Simulation summary

## TaNbOs intermetallic in Amm2, No. 38
r2SCAN meta-GGA results
ΔE_f: -0.3 eV per atom